Relaxed structures from a DFT study of these cases:
- N on Si's site with added H near the interface of HfO2 on Si(001)
- N on Si's site near the interface of HfO2 on Si(001)

They can include metastable forms and reference structures, such as a clean host or a free molecule. Learned potentials proposed many of the starting structures, and made any amorphous part.

A periodic cell (H4Hf39NO90Si103, charge -1), relaxed in HSE06:
237
Lattice="10.8885 0 0 0 10.8885 0 -0.3885 -0.5417 31.6355" pbc="T T T"
O 6.584 9.648 0.047
O 1.454 9.44 0.177
O 1.273 4.21 0.302
Si 7.721 8.449 0.433
Si 0.245 10.523 0.433
Si 2.461 3.112 0.594
Si 5.521 10.828 0.559
Si 0.052 5.24 0.677
Si 7.548 3.235 0.827
Si 5.931 5.016 0.772
Si 2.509 8.326 0.756
Si 1.293 1.366 1.736
Si 9.425 9.518 1.747
Si 6.808 6.847 1.946
Si 6.667 1.413 1.984
Si 9.4 4.092 1.998
Si 4.061 4.151 1.95
Si 1.233 6.815 1.976
Si 4.029 9.626 1.957
Si 8.136 0.027 3.188
Si 10.797 2.65 3.21
Si 10.733 8.197 3.248
Si 2.633 0.125 3.269
Si 2.67 5.498 3.289
Si 5.383 8.199 3.252
Si 5.298 2.74 3.353
Si 8.173 5.541 3.381
Si 9.441 1.347 4.624
Si 1.272 4.069 4.561
Si 6.717 4.131 4.629
Si 4.01 6.877 4.62
Si 1.24 9.584 4.567
Si 6.76 9.572 4.575
Si 3.936 1.466 4.742
Si 9.545 6.851 4.757
Si 5.362 0.039 5.938
Si 2.615 8.216 5.931
Si 10.791 0.007 5.988
Si 8.075 2.742 5.961
Si 5.344 5.494 5.971
Si 8.094 8.216 5.976
Si 2.576 2.869 6.098
Si 0.055 5.426 6.058
Si 1.212 1.407 7.35
Si 6.645 1.426 7.328
Si 9.466 4.07 7.32
Si 6.72 6.851 7.295
Si 3.988 9.563 7.268
Si 3.829 4.444 7.441
Si 1.6 6.683 7.422
Si 9.47 9.494 7.361
N 3.037 5.894 8.191
Si 2.595 0.002 8.621
Si 8.063 5.444 8.615
Si 5.29 8.154 8.622
Si 8.005 -0.027 8.677
Si 5.195 2.827 8.672
Si -0.019 8.031 8.673
Si 10.756 2.724 8.751
Si 3.805 6.645 9.663
Si 9.363 1.34 10.01
Si 3.883 1.363 10.021
Si 1.265 4.095 10.019
Si 6.687 4.09 9.967
Si 9.418 6.729 10.034
Si 1.237 9.513 9.978
Si 6.613 9.486 10.009
Si 5.173 5.365 11.212
Si 2.544 8.013 11.21
Si 5.215 -0.052 11.349
Si 10.744 -0.034 11.323
Si 8.007 2.723 11.337
Si 7.947 8.057 11.321
Si 2.456 2.646 11.385
Si 10.723 5.306 11.393
Si 6.563 1.4 12.607
Si 9.338 9.46 12.559
Si 3.898 3.985 12.657
Si 1.215 6.721 12.665
Si 6.531 6.688 12.686
Si 3.857 9.385 12.678
Si 1.178 1.267 12.787
Si 9.335 4.029 12.786
Si 7.967 0.008 13.778
Si 10.676 8.106 13.909
Si 2.624 5.372 14.035
Si 2.516 -0.132 14.13
Si -0.152 2.678 14.138
Si 5.232 2.668 14.087
Si 7.908 5.332 14.13
Si 5.188 8.038 14.081
Si 6.647 9.549 15.106
Si 9.216 1.278 15.273
Si 9.414 6.725 15.329
Si 1.093 9.36 15.401
Si 3.926 1.244 15.499
Si 1.289 4.05 15.462
Si 6.547 3.988 15.566
Si 3.886 6.67 15.586
Si 8.089 8.307 16.384
Si 10.3 10.555 16.523
Si 0.278 5.81 16.645
Si 1.938 7.545 16.609
Si 5.519 -0.053 16.702
Si 7.643 2.253 16.729
Si 2.881 2.915 16.838
Si 5.101 5.157 17.066
O 9.148 9.446 17.174
O 6.601 1.068 17.278
O 6.972 7.629 17.313
O 3.995 3.965 17.544
H 8.33 2.793 17.928
O 4.975 9.871 17.944
O 10.56 0.379 17.995
H 2.128 7.946 18.022
O 2.308 2.277 18.237
O -0.096 5.374 18.161
O 5.69 5.726 18.495
Hf 5.94 7.979 18.985
Hf 9.189 10.203 19.27
Hf 0.959 1.369 19.416
O 7.673 8.963 19.4
O 1.642 10.274 19.526
O 3.873 7.88 19.561
Hf 3.65 9.986 19.683
O 10.544 2.815 19.764
O 8.05 0.865 19.867
O 4.291 1.051 19.928
Hf 10.08 4.837 19.919
O 8.548 6.135 19.851
O 5.928 2.995 20.035
Hf 3.897 3.159 20.176
O 10.064 8.733 20.298
Hf 6.787 4.944 20.417
O 2.443 4.556 20.465
O 8.467 3.757 20.604
O 5.446 9.723 20.616
O 6.474 7.105 20.702
O 10.453 0.359 20.751
Hf 6.211 0.885 20.758
O 2.051 1.969 21.029
O 4.774 5.048 21.031
Hf 3.305 6.608 21.115
Hf 8.33 7.828 21.148
Hf 9.18 1.997 21.337
O 0.294 5.263 21.515
Hf 0.817 9.568 21.453
O 1.479 7.634 21.563
O 2.906 10.07 21.616
O 7.567 9.887 21.891
O 7.293 1.922 22.161
O 3.995 2.884 22.217
Hf 1.618 3.799 22.253
O 4.384 7.66 22.309
O 9.097 6.356 22.42
O -0.264 2.805 22.535
O 6.861 4.954 22.468
O 5.212 0.48 22.63
Hf 3.166 0.872 22.709
Hf 5.653 9.109 22.739
O 10.151 8.733 22.846
O 3 5.424 22.916
Hf 0.119 6.754 22.981
Hf 4.985 4.524 23.201
O 7.367 7.956 23.233
O 1.038 -0.265 23.255
O 9.19 0.749 23.396
O 1.993 2.248 23.646
Hf 8.579 9.739 23.7
O 0.826 5.036 24.04
Hf 7.79 6.005 24.012
Hf 0.172 1.471 24.07
Hf 6.759 1.493 24.073
O 1.607 7.712 24.33
O 5.976 3.248 24.353
O 6.619 10.36 24.43
O 3.285 -0.25 24.465
O 5.691 5.986 24.51
O 4.94 8.574 24.748
O 9.898 6.645 24.832
Hf 2.585 5.971 24.927
O 3.639 4.223 25.085
O 8.51 4.415 25.204
Hf 1.626 9.578 25.214
O 0.21 2.848 25.527
O 5.102 1.359 25.596
O 8.813 9.602 25.691
O 0.715 0.403 25.776
O 7.956 1.515 25.756
Hf 10.473 4.792 25.756
O 7.614 7.03 25.848
Hf 4.79 10.28 25.854
Hf 5.641 7.25 26.11
Hf 4.338 2.993 26.432
O 1.377 5.621 26.52
O 3.621 6.797 26.49
Hf 9.389 7.769 26.555
O 0.314 8.721 26.689
O 3.05 9.459 26.725
Hf 7.762 3.292 26.852
O 5.902 4.185 26.898
O 6.187 9.191 27.041
Hf 7.993 -0.121 27.296
Hf 0.454 1.822 27.349
O 9.748 3.382 27.346
O 2.471 2.69 27.363
O 9.877 5.988 27.505
O 4.466 0.323 27.941
O 9.809 0.481 27.86
O 7.113 1.715 28.027
Hf 2.264 6.601 28.093
O 6.043 6.753 28.153
O 8.89 8.893 28.207
O 1.412 0.199 28.529
O 7.8 4.347 28.728
O 3.629 5.273 28.722
Hf -0.104 9.714 28.7
Hf 3.077 9.89 28.683
O 4.709 2.953 28.767
Hf 5.811 4.887 28.9
O 1.624 8.413 28.93
Hf 10.038 4.611 29.029
O 6.947 -0.434 29.145
O 0.484 2.95 29.093
Hf 2.454 3.594 29.194
O 1.154 5.329 29.174
Hf 6.377 8.504 29.209
Hf 5.622 1.161 29.279
O 4.418 8.607 29.374
O 7.522 7.434 30.53
O 10.263 10.233 30.544
O 4.676 0.188 30.827
O 2.768 2.422 30.765
O 5.448 4.867 30.834
O 9.808 5.1 30.934
H 7.372 2.324 30.995
H 2.8 7.117 31.244

A periodic cell (H4Hf39NO90Si103, net moment 1 μB), relaxed in HSE06:
237
Lattice="10.8885 0 0 0 10.8885 0 -0.3885 -0.5417 31.6355" pbc="T T T"
O 6.458 9.614 0.019
O 1.319 9.396 0.199
O 1.137 4.169 0.339
Si 7.606 8.432 0.426
Si 0.146 10.522 0.416
Si 5.35 10.768 0.476
Si 2.37 3.118 0.585
Si 5.808 5.004 0.747
Si 10.829 5.233 0.68
Si 7.425 3.222 0.803
Si 2.384 8.289 0.758
Si 1.203 1.364 1.709
Si 9.305 9.525 1.71
Si 6.509 1.387 1.906
Si 6.646 6.838 1.921
Si 3.953 4.143 1.962
Si 9.26 4.095 1.996
Si 1.118 6.789 1.992
Si 3.902 9.591 1.952
Si 7.995 0.018 3.138
Si 2.523 0.124 3.24
Si 10.703 2.653 3.179
Si 10.599 8.196 3.21
Si 5.185 2.705 3.339
Si 2.563 5.482 3.3
Si 5.244 8.164 3.264
Si 7.96 5.516 3.362
Si 1.118 9.59 4.511
Si 6.637 9.555 4.544
Si 9.323 1.352 4.56
Si 1.179 4.054 4.568
Si 3.842 1.424 4.735
Si 6.534 4.107 4.681
Si 3.877 6.84 4.663
Si 9.339 6.859 4.66
Si 5.265 -0.011 5.944
Si 10.667 0.004 5.931
Si 7.98 2.724 5.937
Si 10.714 5.435 5.91
Si 2.481 8.242 5.891
Si 7.953 8.208 5.96
Si 2.5 2.828 6.097
Si 5.138 5.45 6.098
Si 1.092 6.907 7.2
Si 1.156 1.339 7.294
Si 6.612 1.362 7.299
Si 9.382 4.071 7.275
Si 6.626 6.806 7.296
Si 3.895 9.495 7.277
Si 9.311 9.553 7.309
Si 3.749 4.205 7.66
Si 2.551 -0.023 8.617
Si -0.063 2.8 8.642
Si 8.012 5.427 8.61
Si 5.145 8.016 8.634
Si 10.669 8.173 8.639
Si 7.96 0.001 8.679
Si 5.258 2.702 8.69
N 2.869 5.079 9.009
Si 1.52 4.175 9.884
Si 3.779 6.429 9.875
Si 3.915 1.282 10.014
Si 9.429 1.382 9.987
Si 6.693 4.052 9.981
Si 9.383 6.743 9.992
Si 6.562 9.416 9.99
Si 1.222 9.473 9.961
Si 2.557 8.003 11.233
Si -0.111 -0.027 11.306
Si 8.061 2.723 11.329
Si 5.301 5.349 11.341
Si -0.028 5.405 11.274
Si 7.956 8.057 11.323
Si 5.247 -0.091 11.362
Si 2.583 2.661 11.364
Si 9.357 9.477 12.54
Si 6.605 1.394 12.592
Si 1.215 1.302 12.746
Si 3.97 3.985 12.713
Si 9.465 4.041 12.695
Si 1.252 6.752 12.704
Si 3.892 9.373 12.687
Si 6.633 6.697 12.752
Si 8 0.013 13.778
Si 10.691 8.132 13.913
Si 2.564 -0.1 14.101
Si -0.094 2.698 14.125
Si 5.301 2.652 14.107
Si 8.049 5.339 14.112
Si 2.663 5.379 14.053
Si 5.234 8.038 14.096
Si 6.686 9.56 15.113
Si 9.263 1.293 15.255
Si 9.478 6.745 15.36
Si 1.13 9.392 15.377
Si 3.973 1.245 15.5
Si 6.638 4 15.541
Si 1.331 4.064 15.477
Si 3.937 6.682 15.589
Si 8.125 8.32 16.395
Si 10.342 10.575 16.523
Si 1.997 7.585 16.598
Si 5.561 -0.046 16.711
Si 7.699 2.264 16.727
Si 0.344 5.838 16.669
Si 2.931 2.918 16.834
Si 5.168 5.169 17.051
O 9.19 9.464 17.162
O 6.646 1.086 17.258
O 7.001 7.642 17.309
O 4.066 3.966 17.481
H 8.392 2.793 17.926
O 5.017 9.884 17.945
O 10.603 0.395 17.988
H 2.194 8.021 17.999
O 2.356 2.29 18.228
O -0.029 5.402 18.179
O 5.736 5.727 18.484
Hf 5.982 7.986 19.003
Hf 9.235 10.218 19.278
Hf 1.009 1.387 19.428
O 7.721 8.971 19.395
O 1.685 10.289 19.526
O 3.915 7.886 19.559
Hf 3.69 9.995 19.696
O 10.587 2.827 19.761
O 8.091 0.877 19.87
O 4.344 1.055 19.934
Hf 10.127 4.847 19.936
O 8.594 6.138 19.851
O 5.98 3.003 20.045
Hf 3.954 3.161 20.219
O 10.108 8.745 20.299
Hf 6.837 4.943 20.439
O 2.492 4.557 20.475
O 8.518 3.765 20.628
O 5.492 9.719 20.615
O 10.496 0.373 20.748
O 6.523 7.105 20.704
Hf 6.259 0.875 20.775
O 2.098 1.975 21.039
O 4.821 5.053 21.045
Hf 3.345 6.616 21.126
Hf 8.377 7.84 21.154
Hf 9.22 2 21.355
O 0.342 5.276 21.525
Hf 0.859 9.579 21.463
O 1.522 7.645 21.569
O 2.95 10.072 21.62
O 7.61 9.901 21.888
O 7.329 1.921 22.179
O 4.042 2.885 22.241
Hf 1.66 3.812 22.268
O 4.431 7.665 22.314
O 9.141 6.364 22.419
O -0.219 2.816 22.539
O 6.906 4.948 22.486
O 5.242 0.472 22.64
Hf 3.193 0.866 22.733
O 10.193 8.746 22.847
Hf 5.695 9.117 22.754
O 3.038 5.439 22.924
Hf 0.161 6.77 22.99
O 1.088 -0.237 23.248
Hf 5.022 4.537 23.218
O 7.412 7.965 23.227
O 9.243 0.758 23.392
O 2.036 2.262 23.661
Hf 8.619 9.756 23.707
Hf 7.84 6.016 24.016
Hf 0.213 1.483 24.079
Hf 6.776 1.493 24.089
O 0.864 5.049 24.052
O 1.636 7.732 24.342
O 5.985 3.25 24.389
O 6.672 10.36 24.427
O 3.31 -0.254 24.484
O 5.739 5.994 24.514
O 9.935 6.656 24.837
O 4.975 8.59 24.756
Hf 2.613 5.994 24.941
O 3.671 4.249 25.086
O 8.545 4.427 25.221
Hf 1.663 9.585 25.257
O 0.245 2.862 25.537
O 5.123 1.344 25.595
O 8.861 9.616 25.7
O 0.74 0.411 25.785
O 7.981 1.517 25.764
Hf 10.514 4.806 25.767
O 7.655 7.054 25.837
Hf 4.793 10.278 25.887
Hf 5.68 7.255 26.101
Hf 4.374 3 26.407
O 1.412 5.659 26.541
O 3.657 6.833 26.484
Hf 9.42 7.779 26.565
O 0.352 8.723 26.725
O 3.062 9.498 26.777
Hf 7.8 3.29 26.857
O 5.935 4.173 26.911
O 6.227 9.194 27.049
Hf 8.022 -0.132 27.31
Hf 0.487 1.832 27.357
O 2.513 2.698 27.352
O 9.781 3.394 27.358
O 9.901 5.997 27.511
O 4.509 0.32 27.946
O 9.833 0.497 27.859
O 7.118 1.699 28.031
Hf 2.328 6.66 28.109
O 6.111 6.731 28.124
O 8.915 8.906 28.211
O 1.439 0.223 28.55
O 7.824 4.329 28.741
O 3.674 5.286 28.68
Hf -0.066 9.73 28.699
O 4.734 2.945 28.79
Hf 3.124 9.934 28.787
Hf 5.849 4.882 28.896
Hf 10.089 4.631 29.027
O 1.649 8.461 28.986
O 0.531 2.984 29.087
O 6.946 -0.448 29.184
Hf 2.502 3.625 29.171
O 1.204 5.368 29.187
Hf 6.36 8.485 29.179
Hf 5.649 1.16 29.283
O 4.39 8.477 29.272
O 7.453 7.406 30.537
O 10.223 10.267 30.526
O 4.457 0.023 30.686
O 2.738 2.485 30.788
O 5.362 4.86 30.816
O 9.762 5.125 30.922
H 7.263 2.322 30.967
H 2.686 7.083 31.254

A periodic cell (H5Hf39NO90Si103, charge -2), relaxed in r2SCAN:
238
Lattice="10.8885 0 0 0 10.8885 0 -0.3885 -0.5417 31.6355" pbc="T T T"
O 1.275 9.322 0.143
O 1.131 4.127 0.264
Si 7.591 8.356 0.385
Si 0.123 10.47 0.402
Si 5.306 10.681 0.426
Si 2.362 3.072 0.545
Si 7.388 3.162 0.732
Si 5.777 4.96 0.721
Si 10.82 5.179 0.667
Si 2.337 8.194 0.683
Si 1.199 1.31 1.665
Si 9.278 9.465 1.683
Si 6.481 1.319 1.841
Si 9.234 4.02 1.943
Si 3.926 4.097 1.94
Si 6.639 6.774 1.901
Si 3.88 9.464 1.874
Si 1.098 6.725 1.981
Si 2.514 0.006 3.145
Si 7.964 -0.038 3.111
Si 10.685 2.598 3.14
Si 5.231 8.093 3.248
Si 10.57 8.129 3.196
Si 5.169 2.644 3.3
Si 2.548 5.433 3.296
Si 7.948 5.441 3.339
Si 9.307 1.301 4.534
Si 1.156 3.992 4.539
Si 1.107 9.535 4.471
Si 6.626 9.489 4.536
Si 3.836 1.275 4.622
Si 6.498 4.061 4.673
Si 3.866 6.783 4.671
Si 9.318 6.778 4.653
Si 5.268 -0.061 5.933
Si 10.649 -0.062 5.902
Si 2.485 2.641 5.942
Si 7.969 2.689 5.914
Si 10.719 5.393 5.916
Si 2.483 8.233 5.872
Si 7.929 8.13 5.968
Si 5.08 5.361 6.131
Si 1.111 6.894 7.204
Si 1.118 1.282 7.268
Si 6.652 1.296 7.296
Si 9.355 4.035 7.276
Si 6.564 6.772 7.326
Si 3.901 9.476 7.296
Si 9.309 9.494 7.307
Si 3.688 3.886 7.548
H 2.041 6.13 8.071
Si 2.546 -0.029 8.619
Si 10.702 2.668 8.642
Si 8.003 5.418 8.615
Si 7.996 -0.041 8.683
Si 5.308 2.627 8.679
Si 5.206 8.095 8.717
Si 10.689 8.171 8.652
N 2.629 4.296 8.755
Si 1.422 3.903 9.837
Si 3.921 1.27 10.032
Si 9.372 1.332 10.018
Si 6.654 4.075 9.987
Si 3.83 6.704 9.99
Si 9.404 6.726 9.999
Si 6.619 9.45 10.004
Si 1.239 9.483 10
Si 0.04 5.383 11.233
Si -0.102 -0.019 11.345
Si 8.049 2.757 11.344
Si 5.279 5.437 11.336
Si 2.65 8.149 11.348
Si 7.979 8.05 11.341
Si 5.264 -0.084 11.39
Si 2.576 2.613 11.426
Si 6.609 1.419 12.617
Si 9.379 9.47 12.575
Si 3.97 4.023 12.704
Si 9.499 4.076 12.697
Si 1.297 6.779 12.682
Si 1.236 1.286 12.829
Si 6.652 6.687 12.777
Si 3.898 9.477 12.811
Si 8.018 0.034 13.796
Si -0.148 8.135 13.938
Si 5.303 2.697 14.128
Si 2.681 5.409 14.077
Si 8.09 5.361 14.148
Si 5.261 8.061 14.121
Si 2.591 -0.033 14.24
Si -0.075 2.728 14.154
Si 6.711 9.582 15.141
Si 9.284 1.317 15.278
Si 9.52 6.762 15.398
Si 1.161 9.405 15.434
Si 1.359 4.092 15.521
Si 3.998 1.319 15.595
Si 6.664 4.018 15.577
Si 3.967 6.713 15.632
Si 8.162 8.342 16.412
Si 10.373 10.602 16.542
Si 5.598 -0.017 16.746
Si 0.381 5.867 16.713
Si 2.028 7.607 16.66
Si 7.729 2.281 16.767
Si 2.97 2.985 16.909
Si 5.207 5.205 17.094
O 9.212 9.496 17.205
O 6.694 1.091 17.339
O 7.043 7.656 17.341
O 4.096 4.03 17.625
O 10.617 0.44 18.018
H 8.429 2.826 17.96
O 5.056 9.889 17.983
H 2.201 8.043 18.066
O 0.012 5.429 18.236
O 2.407 2.374 18.338
O 5.797 5.765 18.534
Hf 6.006 8.01 19.006
Hf 9.245 10.246 19.288
Hf 1.012 1.411 19.441
O 7.729 9.006 19.419
O 1.699 10.313 19.544
O 3.938 7.901 19.585
Hf 3.705 10.009 19.696
O 10.594 2.853 19.788
O 8.101 0.909 19.89
O 4.338 1.078 19.934
O 8.604 6.175 19.86
O 5.979 3.027 20.041
Hf 10.137 4.877 19.96
Hf 3.938 3.189 20.149
O 10.128 8.768 20.304
Hf 6.841 4.982 20.426
O 2.488 4.581 20.48
O 8.514 3.792 20.637
O 5.499 9.759 20.645
O 6.535 7.151 20.742
O 10.505 0.396 20.777
Hf 6.258 0.931 20.77
O 4.825 5.087 21.035
O 2.088 1.981 21.07
Hf 3.356 6.639 21.131
Hf 8.395 7.87 21.171
Hf 9.228 2.031 21.367
O 0.36 5.296 21.549
Hf 0.875 9.604 21.471
O 1.533 7.667 21.578
O 2.969 10.089 21.636
O 7.636 9.917 21.901
O 7.335 1.964 22.185
O 4.037 2.917 22.217
Hf 1.686 3.825 22.276
O 4.437 7.684 22.334
O 9.153 6.372 22.428
O 6.91 4.969 22.486
O 5.26 0.516 22.649
O -0.21 2.845 22.559
Hf 3.215 0.9 22.726
Hf 5.712 9.139 22.751
O 3.047 5.456 22.934
O 10.199 8.758 22.858
Hf 0.177 6.785 23.001
Hf 5.026 4.548 23.203
O 1.084 -0.223 23.26
O 7.424 7.98 23.251
O 9.236 0.789 23.412
O 2.057 2.28 23.686
Hf 8.634 9.775 23.72
Hf 7.846 6.026 24.017
Hf 0.224 1.504 24.086
Hf 6.8 1.507 24.092
O 0.877 5.063 24.068
O 1.656 7.751 24.345
O 5.987 3.26 24.378
O 6.679 10.376 24.431
O 3.318 -0.223 24.486
O 5.739 6.006 24.515
O 9.951 6.676 24.846
O 4.976 8.611 24.758
Hf 2.631 6.011 24.956
O 3.676 4.26 25.099
O 8.556 4.438 25.225
Hf 1.67 9.602 25.261
O 0.26 2.884 25.543
O 5.146 1.358 25.611
O 8.855 9.633 25.714
O 0.739 0.426 25.795
O 7.998 1.529 25.777
Hf 10.531 4.83 25.778
O 7.666 7.063 25.843
Hf 4.787 10.295 25.899
Hf 5.689 7.275 26.096
Hf 4.388 3.011 26.419
O 3.676 6.859 26.49
O 1.428 5.691 26.56
Hf 9.425 7.792 26.576
O 0.353 8.74 26.714
O 3.054 9.521 26.783
Hf 7.815 3.296 26.863
O 5.956 4.188 26.902
O 6.229 9.209 27.059
Hf 8.013 -0.133 27.328
O 2.518 2.705 27.349
Hf 0.488 1.845 27.363
O 9.792 3.405 27.365
O 9.905 6.014 27.521
O 9.825 0.518 27.864
O 4.509 0.328 27.953
O 7.11 1.702 28.041
Hf 2.379 6.701 28.138
O 6.129 6.737 28.11
O 8.915 8.917 28.22
O 1.441 0.243 28.554
O 7.839 4.331 28.749
O 3.7 5.288 28.66
Hf -0.066 9.742 28.702
O 4.746 2.95 28.773
Hf 3.123 9.957 28.824
Hf 5.873 4.895 28.895
Hf 10.117 4.649 29.035
O 1.63 8.489 28.996
O 0.545 2.996 29.092
O 6.93 -0.454 29.204
Hf 2.52 3.635 29.166
O 1.227 5.391 29.19
O 4.321 8.389 29.188
Hf 6.317 8.475 29.197
Hf 5.65 1.17 29.303
O 7.438 7.333 30.484
O 10.197 10.259 30.513
O 4.385 -0.076 30.618
O 2.761 2.448 30.749
O 5.332 4.86 30.793
H 7.201 2.285 30.876
O 9.756 5.128 30.915
H 2.589 6.974 31.153
O 6.033 8.991 31.546

A periodic cell (H5Hf39NO90Si103, charge -2), relaxed in r2SCAN:
238
Lattice="10.8885 0 0 0 10.8885 0 -0.3885 -0.5417 31.6355" pbc="T T T"
O 1.228 4.209 0.227
O 1.334 9.393 0.155
Si 7.627 8.4 0.382
Si 0.162 10.522 0.413
Si 5.344 10.725 0.435
Si 2.415 3.11 0.542
Si 0.003 5.226 0.645
Si 7.445 3.203 0.742
Si 5.823 4.994 0.726
Si 2.4 8.28 0.722
Si 1.238 1.366 1.685
Si 9.318 9.508 1.685
Si 6.525 1.359 1.844
Si 3.974 4.133 1.942
Si 9.328 4.055 1.913
Si 6.677 6.823 1.887
Si 3.919 9.571 1.929
Si 1.151 6.782 1.975
Si 8.011 0.008 3.115
Si 2.562 0.126 3.222
Si 10.744 2.647 3.171
Si 5.276 8.155 3.239
Si 10.636 8.194 3.197
Si 5.218 2.686 3.303
Si 2.586 5.47 3.292
Si 8.053 5.5 3.264
Si 9.362 1.331 4.548
Si 6.659 9.547 4.533
Si 1.161 9.597 4.504
Si 1.21 4.048 4.583
Si 6.652 4.089 4.564
Si 3.916 6.832 4.638
Si 9.371 6.834 4.624
Si 3.862 1.438 4.732
Si 5.279 -0.014 5.929
Si 10.719 0.013 5.947
Si 8.013 2.706 5.92
Si 5.304 5.442 5.943
Si 10.713 5.422 5.91
Si 2.504 8.231 5.881
Si 8.005 8.201 5.934
Si 2.57 2.872 6.135
Si 1.103 6.885 7.208
Si 6.67 1.308 7.295
Si 1.17 1.389 7.326
Si 9.386 4.045 7.296
Si 6.668 6.823 7.271
Si 3.911 9.507 7.278
Si 9.356 9.531 7.313
Si 4.066 4.241 7.552
H 2.044 6.094 8.043
Si 2.547 -0.022 8.621
Si 8.011 5.419 8.615
Si 5.267 8.129 8.633
Si 7.99 -0.05 8.684
Si 5.334 2.637 8.683
Si 10.731 2.729 8.729
Si 10.669 8.141 8.658
N 3.675 5.285 8.778
Si 4.061 6.513 9.839
Si 3.88 1.319 10.018
Si 9.386 1.312 10.003
Si 6.705 4.034 10.003
Si 1.231 4.14 9.97
Si 9.364 6.717 10.034
Si 1.235 9.444 9.972
Si 6.6 9.465 10.018
Si 2.581 7.93 11.196
Si -0.101 -0.05 11.325
Si 2.484 2.702 11.34
Si 5.205 -0.079 11.373
Si 8.056 2.698 11.361
Si 10.712 5.307 11.387
Si 5.36 5.351 11.409
Si 7.946 8.051 11.36
Si 6.575 1.385 12.617
Si 9.366 9.46 12.573
Si 3.93 3.99 12.698
Si 1.222 6.706 12.679
Si 3.86 9.339 12.69
Si 1.23 1.293 12.764
Si 9.365 4.029 12.819
Si 6.653 6.68 12.837
Si 7.988 0.004 13.798
Si 10.697 8.096 13.936
Si 2.546 -0.129 14.132
Si 5.255 2.652 14.122
Si 2.642 5.373 14.071
Si 5.215 8.029 14.126
Si -0.106 2.678 14.154
Si 7.993 5.313 14.242
Si 6.68 9.544 15.138
Si 9.245 1.283 15.29
Si 9.481 6.72 15.407
Si 1.121 9.369 15.417
Si 3.956 1.228 15.54
Si 1.321 4.048 15.513
Si 6.573 3.974 15.618
Si 3.917 6.672 15.633
Si 8.125 8.3 16.416
Si 10.33 10.564 16.542
Si 5.561 -0.06 16.738
Si 0.349 5.827 16.711
Si 1.985 7.577 16.657
Si 7.679 2.247 16.777
Si 2.917 2.908 16.88
Si 5.132 5.149 17.11
O 9.175 9.456 17.207
O 6.644 1.054 17.342
O 7.004 7.614 17.345
O 4.03 3.955 17.623
O 10.586 0.396 18.019
H 8.378 2.79 17.971
O 5.016 9.851 17.978
H 2.16 8.015 18.063
O -0.017 5.394 18.235
O 2.349 2.285 18.295
O 5.727 5.726 18.54
Hf 5.967 7.981 19.003
Hf 9.212 10.215 19.291
Hf 0.975 1.376 19.444
O 7.693 8.978 19.415
O 3.903 7.879 19.586
O 1.667 10.279 19.552
Hf 3.675 9.987 19.696
O 10.565 2.826 19.788
O 8.075 0.886 19.887
O 4.314 1.054 19.93
O 8.571 6.145 19.857
O 5.954 3.002 20.04
Hf 10.108 4.849 19.962
Hf 3.915 3.162 20.154
O 10.095 8.738 20.309
Hf 6.813 4.953 20.427
O 2.465 4.555 20.474
O 8.487 3.766 20.641
O 5.47 9.733 20.643
O 6.501 7.12 20.735
O 10.473 0.366 20.782
Hf 6.234 0.902 20.77
O 4.8 5.06 21.043
O 2.067 1.961 21.061
Hf 3.333 6.617 21.132
Hf 8.36 7.842 21.165
Hf 9.202 2.004 21.37
O 0.336 5.275 21.545
Hf 0.85 9.581 21.475
O 1.511 7.645 21.577
O 2.944 10.068 21.639
O 7.609 9.901 21.895
O 7.307 1.942 22.184
O 4.018 2.894 22.219
Hf 1.662 3.805 22.272
O 4.413 7.664 22.335
O 9.132 6.356 22.425
O 6.889 4.95 22.487
O 5.235 0.491 22.648
O -0.232 2.825 22.556
Hf 3.191 0.879 22.728
Hf 5.685 9.123 22.751
O 3.024 5.436 22.931
O 10.183 8.743 22.862
Hf 0.157 6.768 22.998
Hf 5.004 4.531 23.205
O 7.401 7.963 23.243
O 1.067 -0.237 23.262
O 9.215 0.771 23.406
O 2.034 2.264 23.681
Hf 8.613 9.757 23.713
Hf 7.827 6.011 24.016
Hf 0.203 1.488 24.088
Hf 6.784 1.493 24.094
O 0.86 5.051 24.065
O 1.641 7.741 24.342
O 5.964 3.244 24.383
O 6.665 10.363 24.43
O 3.304 -0.235 24.49
O 5.723 5.994 24.515
O 9.937 6.667 24.844
O 4.961 8.599 24.76
Hf 2.616 6.002 24.951
O 3.66 4.25 25.096
O 8.545 4.428 25.219
Hf 1.658 9.591 25.264
O 0.248 2.874 25.54
O 5.139 1.344 25.615
O 8.85 9.628 25.708
O 0.73 0.417 25.797
O 7.992 1.525 25.77
Hf 10.519 4.822 25.774
O 7.654 7.056 25.838
Hf 4.776 10.284 25.903
Hf 5.679 7.265 26.097
Hf 4.388 3.007 26.413
O 3.665 6.846 26.487
O 1.416 5.683 26.554
Hf 9.415 7.789 26.573
O 0.347 8.728 26.717
O 3.046 9.51 26.79
Hf 7.81 3.294 26.862
O 5.953 4.194 26.891
O 6.224 9.206 27.055
Hf 8.009 -0.129 27.32
O 2.514 2.706 27.348
Hf 0.486 1.843 27.362
O 9.786 3.402 27.362
O 9.894 6.011 27.516
O 9.82 0.516 27.863
O 4.499 0.328 27.955
O 7.104 1.706 28.033
Hf 2.362 6.697 28.131
O 6.124 6.741 28.113
O 8.909 8.918 28.218
O 1.436 0.241 28.55
O 7.836 4.334 28.747
O 3.69 5.295 28.671
Hf -0.072 9.743 28.707
O 4.744 2.957 28.758
Hf 3.12 9.954 28.829
Hf 5.866 4.896 28.887
Hf 10.109 4.651 29.03
O 1.627 8.485 28.998
O 0.54 2.994 29.093
O 6.93 -0.443 29.194
Hf 2.513 3.637 29.166
O 1.218 5.392 29.18
O 4.334 8.409 29.205
Hf 6.328 8.486 29.194
Hf 5.642 1.176 29.298
O 7.472 7.375 30.482
O 10.219 10.283 30.52
O 4.405 -0.05 30.627
O 2.797 2.444 30.74
O 5.362 4.869 30.791
H 7.222 2.311 30.885
O 9.788 5.163 30.908
H 2.696 7.082 31.203
O 6.054 9.021 31.553
